Crystal	Symmetry	Functional	Remark	Enthalpy of mixing ΔH_mix from the Cm end members Ga5As2Sb3 and Ga5N2Sb3 [meV per atom]
Ga5AsNSb3	Cm	BEEF-vdW	doubtful: it includes the strain energy of another functional's geometry	0.299